Calculated properties

Q: What does MACE-MPA-0 (machine-learned potential) give for Np<sub>4</sub>AsP<sub>3</sub> in Im-3m (remark: doubtful: the cell and its end members may not have kept one structure)?
A: The mixing energy relative to NpAs and NpP in the Pm-3m structure is 13.06 meV atom⁻¹.